When ordered AlP0.5Sb0.5 (11-20) (space group P3m1) (slab thickness = 4.1 Å) is calculated with DFT (PBEsol), the surface energy per unit area is 0.5 J/m2.
We ran MACE-MPA-0 (machine-learned potential) on AgIr (space group P4/mmm) and found that its average volume per atom is 16 A^3/atom.
We ran DFT (PBE) on TiWNi4 (100) (space group C2/m) (slab thickness = 3.9 Å) and found that its density of electronic states g(E) within roughly 0.2 eV on either side of the Fermi level is 1.371 states/eV per atom.
We ran DFT-LDA on N_O (next to 2 Ti) in tetragonal PbTiO3 (sublattice concentration 1/18) (remark: doubtful: the moment doesn't fit the electron count, so bands are partly filled on this k-mesh) and found that its net spin magnetisation per cell is 0.699 Bohr magnetons and its maximum local spin moment is 0.420 Bohr magnetons.
We ran MACE-MPA-0 (machine-learned potential) on VW2Si6 (space group Immm) (remark: without LO-TO splitting) and found that its highest optical phonon frequency at Γ is 391 cm^-1.
When GaAlNP (space group Pmm2) is calculated with DFT (PBE), the a is 3.510 angstrom, the lattice constant b is 3.573 angstrom and the unit cell dimension c is 4.947 angstrom.
When a (001) film of CuAuSn (about 13 Å thick, with Pb for the outermost Sn) is calculated with DFT (PBEsol), the average nearest-neighbor distance ⟨dNN⟩ is 2.713 angstrom, the thickness between the outermost atoms is 11.08 angstrom and the nearest-neighbor distance between a substituted site and the rest of the film is 2.967 angstrom.
We ran DFT (PBE) on monoclinic ZnWO4 (010) (slab thickness = 17.5 Å) and found that its CBM depth below vacuum is 4.2 eV.
When L12 LuGa3 (111) (slab thickness = 7.2 Å) is calculated with r2SCAN meta-GGA, the work function is 4.1 eV.
We ran DFT (PBEsol) on Ge_i× in TiPtGe (space group I-4m2) (biaxially strained by +0.8% in the (001) plane (ordered-cell indices), supercell of 24 atoms) (remark: doubtful) and found that its net spin magnetisation per cell is 2 Bohr magnetons and its maximum local spin moment is 0.718 Bohr magnetons.
When B_i× in VSe2 (space group P-3m1) (V-rich chemical potentials, 24 atoms per supercell, biaxial ε∥ = +1.5% in (0001)) is calculated with PBE+D3(BJ), the formation enthalpy is 1.0 eV.
We ran revPBE on Mo_Al in Al3Ir (space group P6_3/mmc) (sublattice concentration 1/36) (remark: doubtful: it includes the strain energy of another functional's geometry) and found that its substitutional energy is -0.1 eV.